alpha-Sb2Te3 (-0.8% uniaxial strain parallel to [1-100]) was studied in r2SCAN+D3(BJ), where its ΔE vs. the undeformed cell equals 0.387 meV per atom and its σ (uniaxial, tension positive) equals -0.468 GPa.
Within DFT-r2SCAN, GaAl2As3 (C222) is found to have a reciprocal of the direction-averaged inverse hole effective mass of 0.221 mₑ.
Within DFT-HSE06, LuTeF (R-3m) is found to have a computed direct gap Eg,dir of 1.695 eV.
Fe2Ni3Au (P4/mmm) (on the lattice of Fe2Ni3Cu) was studied in HSEsol, where its computed electronic band gap equals 0.00 eV.